First-principles data

## Cr2OSI2 [Pmm2]
DFT (LDA) results
ΔH_f: -0.95 eV per atom

## AuIn2 [No. 225]
DFT-PBEsol results
remark: doubtful
crystallographic density D_x: 10.21 g cm⁻³
measured: density = 10.3 g/cm³